Simulation summary

Formula; Symmetry; Case; Functional; Remark; Activation energy of diffusion at a fixed vacancy concentration [eV]
Pd2Si; P-62m, No. 189; vacancy-mediated Al diffusion, on Pd's site, paired with a vacancy of Pd; DFT (r2SCAN); this method missed its lab check; 0.95
ScAl; Pm-3m, No. 221; vacancy-mediated Re diffusion, on Al's site, paired with a vacancy of Al; DFT (r2SCAN); this method missed its lab check; 3.12
MoC; P-6m2, No. 187; vacancy-mediated Ag diffusion, on Mo's site, paired with a vacancy of Mo; optB86b-vdW on r²SCAN geometries; the same calculation in r2SCAN missed its lab check; 2.47
RhAl; Pm-3m, No. 221; vacancy-mediated Re diffusion, on Rh's site, paired with a vacancy of Rh; optB86b-vdW on r²SCAN geometries; the same calculation in r2SCAN missed its lab check; 4.36